First-principles data

Q: What does vdW-DF2 give for neutral He_i in antimony sulfide iodide (C2/m) (36-atom supercell, elemental reference states) (remark: doubtful: it includes the strain energy of another functional's geometry)?
A: The defect formation energy is 0.44 eV.

Q: What does r2SCAN give for Sn_Ge in Ga3PdCa3Ge2 (P31m) (1-in-6 replacement)?
A: The substitution energy E_sub is 0.38 eV.

Q: What does r2SCAN give for the (001) surface of Nb2Ta8Zr (C2/m) (21.4 Å thick)?
A: The surface energy γ is 2.66 J/m2.

Task: estimate the HSE06 result for W_Ti in NbTiSi (P31m) (1-in-9 replacement).
Answer: mean density of states in a window of roughly ±0.4 eV centred on EF 0.515 states/eV per atom

Q: What does r²SCAN+rVV10 give for the (110) surface of Sn4Pb2S3Se3 (P2/m) (10.8 Å thick)?
A: The surface energy γ is 0.42 J/m2.

Task: estimate the HSE06 result for Ir substituting for Pb in beta-PbO (Pbcm) (1 in 16) (remark: doubtful: it includes the strain energy of another functional's geometry).
Answer: substitution energy E_sub 2.99 eV

Task: estimate the HSE06 result for Pb substituting for Al in AlBiS2 (C2/m) (1 in 8) (remark: doubtful).
Answer: mean density of states in a window of roughly ±0.4 eV centred on EF 0.131 states/eV per atom

Task: estimate the MACE-MPA-0 (machine-learned potential) result for the (100) surface of LaCa5N4 (C2/m) (22.7 Å thick).
Answer: surface energy γ 0.45 J/m2

Q: What does GAM give for Zn_Ni in NiRu2Mo (P4/mmm) (1-in-8 replacement)?
A: The mean density of states in a window of roughly ±0.4 eV centred on EF is 0.942 states/eV per atom.

Task: estimate the HSE06 result for Au5Cr3 (Cmmm) (remark: not the ground state).
Answer: mean density of states in a window of roughly ±0.4 eV centred on EF 0.283 states/eV per atom, spin polarization near the Fermi level 4.23 % and max. atomic spin moment ms 4.176 μ_B

Task: estimate the PBEsol result for potassium hexafluororhodate(IV) (P-3m1).
Answer: net spin moment 0.11 μB/atom

Q: What does HSE06 give for a (110) thin film of Ag7Pt3 (parent-cubic {111} orientation, with a thickness of about 9 Å)?
A: The calculated energy gap is 0.00 eV.

Q: What does PET-MAD-S 1.6 (machine-learned potential) give for Ga10Ru4CaSr (C2/m)?
A: The highest Gamma-point phonon wavenumber of the calculated cell is 318.3 cm⁻¹.

Task: estimate the r²SCAN+rVV10 result for Y_Pd in L12 Pd3Fe (1-in-24 replacement) (remark: doubtful).
Answer: total spin magnetic moment of the cell 33.82 μ_B

Task: estimate the HSE06 result for the (001) surface of Pd5Pt2 (C2/m) (6.1 Å thick) (remark: doubtful: it includes the strain energy of another functional's geometry).
Answer: surface energy γ 1.58 J/m2

Q: What does SCAN+rVV10 give for AlIn2PAs2 (I-4m2)?
A: The electron effective mass m* is 0.07 m0.